We ran HSE06 on LiAlSiS4 (space group I-4) and found that its computed band gap is 4.52 eV.
When LuCl3 (lutetium chloride) (space group Pnma) is calculated with r2SCAN+D4, the computed band gap is 4.70 eV.
We ran r2SCAN+U on KFePdF6 (space group Imma) and found that its computed band gap is 1.60 eV.
When Sc2TiO5 (space group Cmcm) is calculated with HSE06, the computed band gap is 4.92 eV.
We ran HSE06 on RhTe6Cl3 (space group R-3c) and found that its computed band gap is 1.72 eV.
We ran HSE06 on Mg3CrN4 (space group Pmn2_1) and found that its computed band gap is 2.91 eV.
When Rb3P7 (trirubidium heptaphosphide) (space group P4_1) is calculated with HSE06, the computed band gap is 3.03 eV.
We ran r2SCAN+U+rVV10 on Rb4Cr3Cl10 (space group I4/mmm) and found that its computed band gap is 0.00 eV.
We ran HSE06 on TlClO3 (thallium chlorate) (space group R3m) and found that its computed band gap is 5.47 eV.
When MgTe (space group Pm-3m) is calculated with HSE06, the computed band gap is 0.00 eV. As measured, MgTe (zincblende, F-43m) has a band gap of 3.4 eV (direct, low temperature).
When Mn2AsCl (space group P4mm) is calculated with r2SCAN+U+rVV10, the computed band gap is 1.28 eV.
We ran r2SCAN+rVV10 on Hf5Sn2Te2S10 (space group C2/m) and found that its computed band gap is 0.56 eV.